Calculated properties

r²SCAN predicts that Ac2Lu2Te5S (Cm) (ε_biax = -0.8% in the (010) plane) has a frequency of the lowest Γ-point optical mode (negative values denote imaginary frequencies) of 39.18 cm⁻¹.
r²SCAN predicts that Ga2NAs (P-4m2) has a frequency of the lowest Γ-point optical mode (negative values denote imaginary frequencies) of 119.3 cm⁻¹.
PBEsol predicts that LaCo4Al3 (R-3m) has a frequency of the lowest Γ-point optical mode (negative values denote imaginary frequencies) of 90.33 cm⁻¹.
r²SCAN predicts that Nb2Co3Cu (R-3m) (remark: doubtful: the cells may be in different spin or electronic states, so their differences needn't come from the stated change) has a frequency of the lowest Γ-point optical mode (negative values denote imaginary frequencies) of -89.96 cm⁻¹.
HSE06 predicts that Ba2GeTe2F2 (P-4m2) has a frequency of the lowest Γ-point optical mode (negative values denote imaginary frequencies) of 29.89 cm⁻¹.
r²SCAN gives FeSi-type RuSi (P213) (-3% biaxial strain in the (111) plane) a frequency of the lowest Γ-point optical mode (negative values denote imaginary frequencies) of 169.9 cm⁻¹.
PBEsol predicts that Zn2CdHgS3Se (Pm) (+2.4% biaxial strain parallel to (001), zero out-of-plane strain) has a frequency of the lowest Γ-point optical mode (negative values denote imaginary frequencies) of 31.51 cm⁻¹.
r²SCAN gives Ta5Mo (P4/mmm) a frequency of the lowest Γ-point optical mode (negative values denote imaginary frequencies) of 43.12 cm⁻¹.
HSE06 gives β-Bi2Ti4O11 (under uniaxial strain of +1% in the [010] direction, other dimensions fixed) a frequency of the lowest Γ-point optical mode (negative values denote imaginary frequencies) of -74.12 cm⁻¹.
PBEsol gives delta-NbNi3 (+2% [010] uniaxial strain) a frequency of the lowest Γ-point optical mode (negative values denote imaginary frequencies) of 145.9 cm⁻¹.
PBEsol gives Hf2Ru (P4/mmm) a frequency of the lowest Γ-point optical mode (negative values denote imaginary frequencies) of 65.98 cm⁻¹.
PBEsol predicts that Sr2PdZn (R3m) has a frequency of the lowest Γ-point optical mode (negative values denote imaginary frequencies) of 71.94 cm⁻¹, a phonon resistivity ρ_ph perpendicular to c at room temperature of 14.87 micro-ohm cm, a ρ_ph(300 K) along c of 15.70 micro-ohm cm, an electron-phonon coupling constant λ of 0.192 and an electron mean free path at room temperature of 13.45 nm.